Q: What does PBEsol give for diffusion of the substitutional P–Al-vacancy pair along the Σ3 (112)[1-10] STGB of CsCl-type IrAl (remark: not checked against measurements)?
A: The segregation energy of the defect from the IrAl lattice interior (negative = trapped at the boundary) is -0.73 eV.

Task: estimate the RPBE result for a vacant O site near the amorphous SiO2/monolayer MoS2 interface (4.5 Å into the amorphous SiO2 from interface 1, total charge 0, reaction: Si-Si + a free H atom → Si• + H-Si, or a bridge of H) (remark: one path at one site in one model; may include a change elsewhere in the stack; the start was held apart, and is no minimum; a doubtful saddle; no saddle lies above both ends; not checked against measurements).
Answer: energy barrier from the initial state to the transition state 0.00 eV

Q: What does HSE06 give for iron in an interstitial position in o-HfO2 (space group Pca21, no. 29)?
A: The minimum Fe–O interatomic distance in charge state -1 is 1.94 Å and the minimum Fe–O interatomic distance in charge state -2 is 2.08 Å.

Q: What does r2SCAN+rVV10 give for the band of the antisymmetric deformation of GeH3 bonded to Si (mixed with the antisymmetric deformation of GeH3 bonded to Sn; 2 modes per cell) at the reacting site after the step Ge2H6(g) → GeH3* + GeH3* (at the two atoms of one dimer (bare Si and bare Sn)) on otherwise H-covered Si(001)-2×1 (2.4 nm² cell) (remark: the product may have lower forms)?
A: The contribution of the assigned motion to the band is 70 %.

Task: estimate the DD-PBE0 on HSE06 geometries result for a pair made of tungsten at the hafnium position and carbon at the oxygen position in ZrHfO4 (space group Pc, no. 7) (polar orthorhombic phase, Hf and Zr in alternate (001) planes, charge +1, spin 1/2, on the O site with 2 Hf and 1 Zr at a mean 2.11 Å, about C1 symmetry, nucleus: W with 1 C at 1.85 Å and 6 O at 1.99 to 2.28 Å, part of the defect, 1.85 Å from the atom with the most spin) (remark: transition-metal guests' couplings missed their lab check; this charge is never the stable one; the orbital term is left out, and may be large; the isotropic part lacks core polarization).
Answer: dipolar hyperfine constant T(¹⁸³W) (A∥ = A_iso + 2T) -9.16 MHz

Q: What does PBEsol ΔSCF on r2SCAN+rVV10 geometries give for a surface Ta atom (bonded to 5 N, and to N of the adsorbate; 0.3 Å below the adsorbate-free surface's top heavy atom; Ta-N 2.08 to 2.45 Å, Ta-adsorbate N 1.93 Å) beside reacted W(NtBu)2(NMe2)2 (split into C10H24N3W (on N and Ta) and C2H6N (on Ta)) on bare cubic TaN(100), distorted (coverage 0.65 per nm²) (remark: its lab check passed, but had no case like this; the thin slab distorts; the surface is metastable, as it has a lower form; the slab is probably too thin, so it may be 0.4 eV off; other products may be lower)?
A: The binding energy offset of the tantalum 4f7/2 photoemission peak from the substrate's own peak is 0.43 eV.

Task: estimate the DD-PBE0 result for low-density amorphous InGaZnO4 (mass density 5.53 g/cm³) containing an O_i defect (site mean) (remark: a learned potential made the glass; not checked against measurements; it may sooner change its charge at some sites; a lower hop is often missed).
Answer: lowest single-hop barrier (charge -2, the spare oxide ion moves on) 1.01 eV

Q: What does rev-vdW-DF2 give for CH3NC(CH3)NCH2 adsorbed on Ni/Si-terminated NiSi(010) (axes b < a < c)?
A: The adsorption zero-point energy difference, adsorbed minus free state is 0.1 eV, the net QTAIM charge on the adsorbate is -1.49 e, the work function change upon adsorption at one adsorbate per 1.16 nm² is -1.27 eV and the highest harmonic wavenumber of the adsorbate is 3069 cm⁻¹.

Q: What does rev-vdW-DF2 give for the reaction Mo(N(CH3)2)4(NH3)* → Mo(N(CH3)2)3(NH3)* + N(CH3)2* on Mo/N-terminated β-Mo2N(001) (remark: this method missed its lab check; only an estimate, as no saddle converged)?
A: The barrier height from the adsorbed reactant to the transition state is 0.17 eV.

Q: What does r2SCAN give for an O atom (bonded to 3 In and 1 Ga; 3.22 Å from the defect) at an O vacancy (charge +2; the missing O was bonded to 3 In and 1 Ga; nearest metals In at 2.1 Å, Ga at 2.4 Å, In at 2.5 Å, In at 2.7 Å and Ga at 3.3 Å) in amorphous In-Ga-O with In:Ga = 3:1 (remark: not checked against measurements; a learned potential made the glass; without the cell's charged background, about 0.2 eV higher per unit of positive charge; with the core hole its sign may differ)?
A: The O 1s binding energy shift in the initial-state approximation, relative to the O mean in the pristine film is -0.02 eV and the O 1s BE shift (initial state only, same atom, defective minus pristine) is 0.23 eV.

Q: What does r2SCAN+rVV10//rev-vdW-DF2 give for the sublimation Sr2(iPr-guan)4(s) → Sr2(iPr-guan)4(g) (P-1 molecular crystal with 2 formula units in the primitive unit cell) (remark: the same calculation in rev-vdW-DF2 missed its lab check on differences between like compounds)?
A: The static sublimation energy without vibrational contributions is 203.4 kJ/mol and the subl. enthalpy (298 K, ΔE_static − 2RT approximation) is 198.5 kJ/mol.

Task: estimate the HISS result for V_O plus 2 N replacing 2 neighboring O, near the a-SiO2/a-InGaZnO4 heterointerface (0.3 Å into the a-SiO2 from interface 1) (remark: one site in one model; a metastable level in HSE06; involves a charge at which two N have bonded as N2 or its anion; the defect moves or rebonds away from this site; includes a wider rearrangement of the stack; an unsure charge correction; the same calculation in HSE06 missed its lab check).
Answer: Fermi level above the amorphous InGaZnO4 VBM at which charge states +5 and +4 have equal formation energy 1.13 eV, Fermi level above the amorphous InGaZnO4 VBM at which charge states +4 and +3 have equal formation energy 2.84 eV and Fermi level above the amorphous InGaZnO4 VBM at which charge states +3 and +2 have equal formation energy 3.31 eV